* titanium vanadium indium carbide TiVInC in P-3m1: r²SCAN 5p-projected electron count per In site in the occupied bands 2.3, occupied In 5p band center relative to the Fermi level -3.29 eV, 2p-projected electron count per C site in the occupied bands 3.3, occupied C 2p band center relative to the Fermi level -4.09 eV
* Na2Ba2B10O17(OH)2 in C2: r²SCAN H quadrupolar coupling constant CQ (absolute value) 0.223 MHz, frequency of the uppermost H NQR line 0.173 MHz
* CuMnIO6 in P42nm: r²SCAN shifted to the HSE06 gap calculated absorption onset energy minus bandgap 0.26 eV, energy at which direct absorption first reaches 10 per micrometre 2.01 eV, direct absorption coefficient at 589 nm 46 per μm, theoretical maximum power conversion efficiency of a 0.5 μm thick solar cell from direct absorption 19.2 %
* silver copper selenide Ag3CuSe2 in I4132: r²SCAN 4d-projected electron count per Ag site in the occupied bands 9.9, silver 4d band centre (filled states only, valence band top at zero) -4.11 eV, 3d-projected electron count per Cu site in the occupied bands 9.7, copper 3d band centre (filled states only, valence band top at zero) -2.31 eV, 4p-projected electron count per Se site in the occupied bands 4.9, selenium 4p band centre (filled states only, valence band top at zero) -3.31 eV
* barium calcium fluoride BaCa3F8 in Pm-3m: r²SCAN E_above_hull 57 meV per atom, atomisation energy per atom 5.45 eV per atom, crystallographic density Dx 3.78 g/cm^3
* Zn5Te4Se in P3m1: r²SCAN+rVV10 shear modulus 25.2 GPa, elastic modulus 65.4 GPa, lateral contraction ratio ν 0.30, crystallographic density Dx 5.64 g/cm^3, K 54.3 GPa, universal elastic anisotropy (AU) 0.27
* C15H10BrClO3 in P-1: r²SCAN+rVV10 Vzz(Br) 73.4 ×10²¹ V/m², EFG asymmetry (Br) 0.09, Br quadrupolar coupling constant CQ (absolute value) 548 MHz, frequency of the uppermost Br NQR line 274 MHz, Vzz(Cl) 34.6 ×10²¹ V/m², EFG asymmetry (Cl) 0.15
* La-Au-Zn compound La3Au4Zn2 in C2/m: r²SCAN E_f -0.80 eV per atom
* thallium neptunium bromide Tl2NpBr6 in P-31m: r²SCAN+rVV10 conduction-band effective mass parallel to the ab plane 25 m₀, electron mass parallel to the c-axis 29 m₀
* platinum zinc boride Pt3ZnB in C2/m: r²SCAN mean atoms-in-molecules (AIM) charge on Pt -0.37 e, mean atoms-in-molecules (AIM) charge on Zn 0.64 e, mean atoms-in-molecules (AIM) charge on B 0.48 e
* lutetium nickel germanide LuNiGe3 in Cmmm: r²SCAN plasma frequency 4.28 eV, rms electron group velocity at EF 7.19 ×10⁵ m/s, ρ·λ 20.7 ×10⁻¹⁶ Ω m², minimum plasma frequency 2.60 eV, maximum Drude plasma frequency 5.02 eV, resistivity scaling figure of merit ρλ for the best axis 15.3 ×10⁻¹⁶ Ω m²
* C4H4O4N2 in P21/c: r²SCAN+rVV10 2p-projected electron count per C site in the occupied bands 2.8, carbon 2p band centre (filled states only, valence band top at zero) -4.47 eV, 1s-projected electron count per H site in the occupied bands 0.7, hydrogen 1s band centre (filled states only, valence band top at zero) -5.64 eV, 2p-projected electron count per O site in the occupied bands 4.4, oxygen 2p band centre (filled states only, valence band top at zero) -2.77 eV
* K2MoBr4F2 in Fmmm: r²SCAN+U+rVV10 VB1–VB2 splitting in the spin channel of the VBM 0.35 eV
* CdIn4As4Se in R3m: HSE calculated Eg^dir 0.44 eV, calculated electronic band gap Eg with SOC included 0.31 eV, calculated lowest direct energy gap with spin–orbit effects 0.31 eV
* Y3CBi in Pm-3m: r²SCAN mean atoms-in-molecules (AIM) basin volume for Y 17.5 Å^3, mean atoms-in-molecules (AIM) basin volume for C 19.8 Å^3, mean atoms-in-molecules (AIM) basin volume for Bi 46.5 Å^3
* Cs5Am2S4ICl8 in Immm: r²SCAN+rVV10 shifted to the HSE06 gap calculated absorption onset energy minus bandgap 0.06 eV, energy at which direct absorption first reaches 10 per micrometre 1.22 eV, direct absorption coefficient at 589 nm 2.6 per μm, theoretical maximum power conversion efficiency of a 0.5 μm thick solar cell from direct absorption 26.7 %